[LAK ΔSCF on r²SCAN geometries] a-In-Ga-O (cation ratio In:Ga = 3:1), O atom (of a hydroxyl; neighbours Ga at 2.04 Å (which has 5 O), In at 2.17 Å (5 O), In at 2.49 Å (5 O); H at 1.002 Å; 1.0 Å from the defect) at an O vacancy holding two H (charge +2; as one H on metal and a hydroxyl; the missing O was bonded to 3 In and 1 Ga; nearest metals Ga at 2.0 Å, In at 2.1 Å, In at 2.2 Å, In at 2.4 Å and In at 3.6 Å) (remark: a learned potential made the glass; without the cell's charged background, about 0.2 eV higher per unit of positive charge): core-level O 1s binding-energy shift (relative to its element's mean in the defect-free film) = 1.43 eV
[DFT-PBEsol] Y-doped wurtzite AlN with Y on 8.33% of cation sites, (0001)-oriented film at +3% epitaxial strain, biaxial, one Al₄₄Y₄N₄₈ special quasirandom structure, uniform switching through the hexagonal layered (h-BN-type) phase: spontaneous polarization (half the charge switched along c) = 109.8 μC/cm²
[PBEsol ΔSCF on HSE06 geometries] SiO2 on Si(110), Si atom (bonded to 3 Si at 2.35 to 2.41 Å; 2.1 Å from the defect's centre; 8.7 Å into the Si from the interface) at a Si vacancy (charge -1; spin moment 1 μB; 8.6 Å into the Si from the interface) in a stack (remark: atoms' shifts narrowly missed their lab check; one small model of the interface; the mean of any spin-split line; the frozen core made Si's shifts 12% too large in test molecules): core-level Si 2p binding-energy shift (relative to the mean line inside the Si without the defect) = -0.81 eV
[r²SCAN on r²SCAN+rVV10 geometries] TiN(111) covered by 2/3 ML O + 1/3 ML OH, both on the N sites that continue the bulk lattice, surface O atom (bonded to 3 Ti; accepting an H bond from N; 0.1 Å below the adsorbate-free surface's top heavy atom) beside reacted HfCp(NMe2)3 (turned into C11H24HfN3 (with H from the slab, with no bond to the surface)), at a coverage of 0.62/nm² (remark: an idealized termination; other products may be lower): Bader charge of O (ground state) = -1.24 e
[r²SCAN+rVV10] polar orthorhombic (Pca21) HfO2 with Ba on 3.12% of the cation sites and Ta on 6.25% of the cation sites, stress-free, one quasi-random Hf29Ta2BaO64 cell: effective coordination number of Ta = 6.7, mean bond length of Ta = 2.050 Å, effective coordination number of Hf = 6.7, mean bond length of Hf = 2.132 Å, effective coordination number of Ba = 7.0, mean bond length of Ba = 2.482 Å
[r²SCAN molecular dynamics] amorphous InGaZnO₄ after 3.4 per nm² O-to-2 Br replacements on the bare surface, recoil ejection of InBr from the surface, 8.879 eV recoil of InBr as a whole along the outward surface normal, with 3 In-O and 2 In-Br bonds to the surface and In 1.86 Å below the highest atom, 1.16 nm² cell, 0 K, single trajectory (remark: a learned potential made the glass): gain in potential energy (at 20.04 fs) = 1.07 eV, gain in potential energy (at 38.04 fs) = 2.27 eV, gain in potential energy (at 59.04 fs) = 3.38 eV, gain in potential energy (at 86.04 fs) = 4.35 eV, gain in potential energy (at 116.04 fs) = 5.18 eV, gain in potential energy (at 152.04 fs) = 5.76 eV
[DFT-PBEsol] H diffusion along the Σ3 (110) twist grain boundary in bcc Mo (remark: the same calculation in r2SCAN missed its lab check): activation energy including any defect formation (along [1-12]) = 0.47 eV, activation energy including any defect formation (along [1-1-1]) = 0.47 eV, activation energy in the easiest direction minus the bulk's = 0.30 eV, activation energy in the easiest direction minus the bulk's, plus the segregation energy = -0.28 eV
[LAK on r²SCAN geometries] a-In-Zn-O (cation ratio In:Zn = 2:1), O atom (bonded to 1 In and 2 Zn; 3.71 Å from the defect) at interstitial H (charge -1; as a hydroxyl; nearest metals Zn at 2.4 Å, In at 2.8 Å, In at 2.9 Å, In at 3.0 Å and In at 3.1 Å) (remark: such values missed their lab check; a learned potential made the glass; metals trap two of the electrons, and in HSE06 such forms are almost never as stable as charge +1; the sign means little, as η is near 1): quadrupole coupling C_Q of ¹⁷O = 1.81 MHz
[r²SCAN+rVV10] one Mn atom adsorbed on the Cu(100) slab with an applied equibiaxial tensile strain of 1.5%: energy change on exchange with a surface atom = -0.081 eV
[optB88-vdW//rev-vdW-DF2] the reaction Al(C2H5)(CH3O)* → Al(C2H5)* + CH3O* on Al-terminated D023-ZrAl3(110) (remark: this method puts whole depositions too far uphill): reaction energy (each species adsorbed separately) = 0.18 eV
[DFT-r2SCAN] Ti [P63/mmc], Ru migration by the interstitial mechanism (remark: not checked against measurements; activation energies built on it missed their lab check): migration barrier (along [001]) = 0.35 eV, migration barrier (in all three dimensions) = 0.39 eV
[ωB97M-V//ωB97X-D3(BJ)] gas-phase reaction Mo(CO)5 + Si(NH2)(OSiH3)3 → MoH(NHSi(OSiH3)3)(CO)5, second reactant: a molecular model of an amino group on oxide; surface modeled: silicon oxynitride (remark: not checked against measurements; the pair has a much lower bound form, so the molecule may stay on the site instead; the path may end in a higher isomer of the product): reaction enthalpy at 298 K = 1.4 kJ/mol, Gibbs energy of reaction at 100 °C and 1 bar = 78.2 kJ/mol, Gibbs energy of reaction at 200 °C and 1 bar = 99.5 kJ/mol, Gibbs energy of reaction at 300 °C and 1 bar = 120.6 kJ/mol, Gibbs energy of reaction at 400 °C and 1 bar = 141.5 kJ/mol